We ran r2SCAN+rVV10 on the reaction Sr-O + H2O → Sr-OH + H-O of one molecule with one Sr-O bond in amorphous SrTiO3 (at one 2.59 Å bond picked as typical, with the attacked Sr bonded to 7 O, and the leaving O to 1 Ti and 3 Sr at angles of 89°, 97° and 110° to the bond, at the transition state) (remark: a learned potential made the glass; other bonds change too; the attacked bond doesn't fully break) and found that its q_Bader(attacked Sr) is 1.62 e, its AIM charge on the departing oxygen atom is -1.32 e, its net atomic charge of the molecule's O from Bader analysis is -1.31 e and its Bader charge on the transferred H atom is 0.62 e.